Compound; Space group; System; Method; Remark; Formation enthalpy [eV]
orthorhombic HfO8Si2Sn; Cmmm; neutral H interstitial, 48 atoms per supercell, pure elements as reference; HSE06; doubtful: it includes the strain energy of another functional's geometry; 2.68
trigonal Al3GaN6Sc2; P3m1; neutral Sc vacancy (site 1 of 2), 48 atoms per supercell, pure elements as reference; MACE-MPA-0 (machine-learned potential); -; 6.14